{"compound": "gaseous InCp3", "method": "PBE0-D3(BJ)", "dipole moment μ [D]": 0.07, "energy of the highest-lying occupied molecular orbital [eV]": -6.32, "theoretical energy difference between the LUMO and the HOMO [eV]": 4.97, "zero-point correction [kJ/mol]": 652.2, "standard molar entropy at 298 K [J/(mol K)]": 552, "harmonic frequency of the strongest IR band [1/cm]": 834}
{"compound": "a-WO3 with 4.1 OH/nm² (W native oxide model)", "system": "reaction C2H5O* → C2H4O + H* at a full inhibitor layer of ethanol (bound by EtOH + OH* → C2H5O* + H2O; 3.4 per nm²), 1.46 nm² supercell", "method": "transition-state theory on rev-vdW-DF2//r2SCAN+rVV10", "remark": "r2SCAN+rVV10 missed its lab check on layers' densities and losses; may be too low, as electrons probably enter the slab's coarsely sampled conduction band; one patch of a glass that a learned potential made; with estimated vibrations", "log10 of the first-order rate constant of the forward reaction in s⁻¹ at 250 °C": -6.4}
{"compound": "amorphous multicomponent oxide with In, Ga and Zn cations in a mole ratio of 1:3:6", "system": "Ga atom (bonded to 4 O; 3.18 Å from the defect) at interstitial H (charge +1; as a hydroxyl; nearest metals Ga at 2.4 Å, Zn at 2.4 Å, Zn at 2.6 Å, Ga at 3.2 Å and Zn at 3.4 Å)", "method": "r2SCAN", "remark": "not checked against measurements; a learned potential made the glass; without the cell's charged background, about 0.2 eV higher per unit of positive charge; with the core hole its sign may differ", "initial-state gallium 1s core-electron binding energy minus its mean value in the film without defects [eV]": 0.01, "Ga 1s BE shift (initial state only, same atom, defective minus pristine) [eV]": 0.05}
{"compound": "Ge(111) surface covered with adsorbed hydrogen", "system": "reaction Si3H8(g) + H* → Si2H5* + SiH4(g) (exchange with a surface group; the molecule's Si atom gives one of its own H atoms to the leaving group, and takes the surface's) at a surface Ge atom, 1.25 nm² surface cell", "method": "rev-vdW-DF2//r2SCAN+rVV10", "remark": "not checked against measurements", "energy of adsorption before reaction, with negative values for bound states [eV]": -0.30, "E(separated products) − E(separated reactants) [eV]": -0.52, "reaction energy ΔE, separated reactants → adsorbed products (before desorption) [eV]": -0.69, "product desorption energy [eV]": 0.18}
{"compound": "amorphous multicomponent oxide with In, Ga and Zn cations in a mole ratio of 1:3:2", "system": "Ga atom (neighbours O at 1.88, 1.92, 1.93 and 1.96 Å; nearest metal Ga at 2.87 Å; 1.7 Å from the defect) at an O vacancy (charge +1; the missing O was bonded to 2 Ga and 1 Zn; nearest metals Ga at 1.7 Å, Ga at 1.7 Å, Zn at 2.6 Å, Ga at 3.3 Å and Zn at 3.5 Å)", "method": "HSE06 on r2SCAN geometries", "remark": "not checked against measurements; a learned potential made the glass; this method's Ga and In couplings were 30 to 70% too small in two measured radicals; the isotropic part lacks core polarization; this form is never the stable one in HSE06", "isotropic hyperfine coupling a_iso of gallium-69 [MHz]": 322, "principal value of A(⁶⁹Ga) with the smallest magnitude [MHz]": 300, "intermediate-magnitude principal component of the gallium-69 hyperfine interaction [MHz]": 304, "principal ⁶⁹Ga hyperfine coupling constant of largest magnitude [MHz]": 362}
{"compound": "perovskite CaZrO3", "system": "(001) film at -3% biaxial strain, space group P21/m, pseudocubic axes a ≤ b", "method": "PBEsol on r2SCAN+rVV10 geometries", "remark": "not checked against measurements", "average Born effective charge of Ca along the a axis [e]": 2.43, "average Born effective charge of Ca along the b axis [e]": 2.32, "average c-axis Born charge of calcium [e]": 2.47, "average Born effective charge of Zr along the a axis [e]": 5.95, "average Born effective charge of Zr along the b axis [e]": 5.76, "average c-axis Born charge of zirconium [e]": 5.71}
{"compound": "reaction RhCp(CO)2(g) + 5 HCOOH(g) → Rh(s) + 12 CO(g) + 15/2 H2(g)", "method": "r2SCAN+rVV10//rev-vdW-DF2", "remark": "this method missed its lab check, putting depositions too far uphill", "electronic reaction energy ΔEr [eV]": 14.14, "Gibbs free energy of reaction at 200 °C and 1 bar partial pressure of each gas [eV]": 3.11, "Gibbs free energy of reaction at 300 °C and 1 bar partial pressure of each gas [eV]": 1.25, "Gibbs free energy of reaction at 400 °C and 1 bar partial pressure of each gas [eV]": -0.62}
{"compound": "wurtzite GaN co-doped with Mg (4.17% of cation sites) and Zr (4.17% of cation sites)", "system": "fully relaxed, single Ga44Mg2Zr2N48 SQS", "method": "r2SCAN+rVV10", "mean Z*⊥(N), perpendicular to c [e]": -2.66, "mean Born effective charge of nitrogen parallel to the c axis [e]": -2.81}